formula, system, method, remark, result
the reaction Mo(NH2)Cl5* → MoCl5* + NH2* on Mo/N-terminated β-Mo2N(001), -, harmonic transition-state theory on optB88-vdW//rev-vdW-DF2, "the same calculation in rev-vdW-DF2 missed its lab check on barriers; the path may rise further; only an estimate, as no saddle converged; further bonds break past the saddle", log10 of the forward rate constant in s⁻¹ at 200 °C 8.5; log10 of the forward rate constant in s⁻¹ at 300 °C 9.3; log10 of the forward rate constant in s⁻¹ at 400 °C 9.8; base-10 logarithm of the per-site reverse rate constant in s⁻¹ at 300 °C and unit coverages -9.7
the reaction Ru(CH3)Cp(CO)2* → Ru(cyclo[CCHCHCHCH])(CH3)(CO)2* + H* on Ru(0001) precovered with 6.3 CH3 per nm², 1.59 nm² cell, harmonic transition-state theory on rev-vdW-DF2, "this method missed its lab check on clean surfaces' barriers; the layer rearranges into a higher form than its reference, and a lower one may exist; the search may have missed a lower arrangement of the layer; may be too fast, as any rise to the separated fragments isn't counted", log10 of the forward rate constant in s⁻¹ at 200 °C 9.0; log10 of the forward rate constant in s⁻¹ at 300 °C 9.7; log10 of the forward rate constant in s⁻¹ at 400 °C 10.2
reaction MoH2Cp2* → MoHCp2* + H* on Mo(110) precovered with 4.6 NH per nm², cell cross-section 1.75 nm^2, harmonic transition-state theory on r2SCAN+rVV10//rev-vdW-DF2, "the same calculation in rev-vdW-DF2 missed its lab check on clean surfaces' barriers; an adsorbate's ring lies on the surface, and has nearly left its metal; may be too fast, as any rise to the separated fragments isn't counted", log10 of the forward rate constant in s⁻¹ at 200 °C 11.9; log10 of the forward rate constant in s⁻¹ at 300 °C 12.2; log10 of the forward rate constant in s⁻¹ at 400 °C 12.4
conversion of adsorbed Rh(acac)3 into adsorbed Rh(acac)2 plus adsorbed acac on Rh(111) covered beforehand with 3.2 C2H5 per nm², "1.57 nm² cell, acac: acetylacetonate", harmonic transition-state theory on RPBE//rev-vdW-DF2, "DFT didn't follow the whole path; may be too fast, as any rise to the separated fragments isn't counted; the reactant is unbound in this method, so this means little", log10 of the forward rate constant in s⁻¹ at 200 °C -2.4; log10 of the forward rate constant in s⁻¹ at 300 °C 0.4; log10 of the forward rate constant in s⁻¹ at 400 °C 2.4